First-principles data

formula & symmetry & system & functional & remark & result & lab value \\
\hline
ZnCd$_3$S$_3$Te & Cm, No. 8 & - & HISS & - & computed smallest direct gap 1.549 eV & - \\
Li3NbO4 & I-43m & Si substituting for Li, 1 in 12 & PBEsol & - & net spin moment of the cell 0.969 μB; largest spin moment on one atom 0.184 μB & - \\
ZnHgCdS$_3$ & Pmm2, No. 25 & Au$_\text{Zn}$ (site 2 of 2), sublattice concentration 1/4 & r²SCAN+D3(BJ)-ATM & doubtful & net spin moment of the cell 0.111 μB; largest spin moment on one atom 0.027 μB & - \\
In2Ga3Sb5 & I-4m2 & (100) surface, 8.9 Å film & SOGGA & doubtful: it includes the strain energy of another functional's geometry & surface energy 0.51 J/m2 & - \\
Cu3Au-type Pt$_3$Cr & - & - & PBEsol+DMFT & - & largest lasting moment of a d shell in the paramagnet 3.365 μB; largest instantaneous moment of a d shell 3.645 μB & - \\
NaKRbSb & P$\bar{3}$m1, No. 164 & - & r2SCAN & - & lattice constant a 5.669 Å; lattice constant c 11.36 Å; density 2.830 g/cm³; mean distance to the nearest neighbour 3.486 Å; shortest distance between two atoms 3.273 Å & - \\
ZnCd$_4$S$_5$ & I$\bar{4}$, No. 82 & As$_\text{S}$ (next to 4 Cd), sublattice concentration 1/15 & PBEsol & - & substitution energy 2.47 eV & - \\
(1 1 0) zinc-blende aluminum arsenide surface & - & thickness t = 8.0 Å & PBE0@PBE & - & ionization potential 6.15 eV & AlAs (F-43m): ionisation energy 6 eV \\
CsI2Br & Pnma & (001) surface, 14.5 Å film & PBEsol & - & electron affinity 4.03 eV & - \\
MoSi2-type PdTi$_2$ & I4/mmm, No. 139 & Y$_\text{Pd}$, sublattice concentration 1/9 & SOGGA11 & - & density of states within about 0.4 eV of the Fermi level 0.979 states/eV per atom & - \\
Ga$_2$MgTe$_4$ & R$\bar{3}$m, No. 166 & free-standing 2D crystal, number of layers: 1 & r²SCAN+rVV10 & - & computed smallest direct gap 0.513 eV & - \\
Nb2Rh2In & I4/mmm & - & HISS & doubtful: it relaxed to a cell whose proportions differ from the given one's by over 8% & computed band gap 0.00 eV & - \\